formula & theory & remark & result \\
\hline
Fe(110) on Mo2C(111) (ζ-Fe2N structure) & r2SCAN+rVV10 & - & interfacial cleavage energy 4.06 J m⁻²; min(W_sep, 2γ_metal) 4.06 J m⁻²; equilibrium wetting angle θ_eq 65 degrees; interfacial distance 1.48 Å \\
AuSn (10-10) (P6_3/mmc)/SrIn2P2 (0001) (P6_3/mmc) interface & r2SCAN+rVV10 & this method failed a lab check: work of separation & work of separation (WoS) 1.43 J m⁻² \\
YTaO4 (010)/Ni (111) interface & r2SCAN+rVV10 & this method failed a lab check: a work of adhesion's change between two substrates & interfacial cleavage energy 1.00 J m⁻²; min(W_sep, 2γ_metal) 1.00 J m⁻²; equilibrium wetting angle θ_eq 127 degrees \\
Pm-3m NiAl(110) on P63/mmc WS2(0001) & r2SCAN+rVV10 & this method failed a lab check: work of separation & work of separation (WoS) 0.27 J m⁻² \\
AlInP2 (100) (P-4m2) [zincblende (110)]/InSe (0001) (P6_3/mmc) interface & r2SCAN+rVV10 & - & work of separation (WoS) 0.21 J m⁻²; minimum atom–atom distance between film and substrate 3.36 Å; interface dipole potential 0.07 eV \\
P-4m2 InGaAs2(112) [zincblende (110)] on I-42d ZnGeAs2(110), fit 2 & r2SCAN+rVV10 & - & interfacial separation energy per unit area 1.55 J m⁻²; d_min across the interface 2.41 Å; interface dipole energy -0.17 eV \\
B-terminated TaB2 (0001)/Bi (0001) interface & r2SCAN+rVV10 & - & interfacial cleavage energy 0.93 J m⁻²; min(W_sep, 2γ_metal) 0.62 J m⁻²; equilibrium wetting angle θ_eq 0 degrees; interfacial distance 2.53 Å \\
HfO2 (110) (Fm-3m)/IrF3 (10-14) (R-3c) interface & r2SCAN+rVV10 & - & work of separation (WoS) 3.46 J m⁻²; minimum atom–atom distance between film and substrate 2.01 Å; interface dipole potential -2.98 eV \\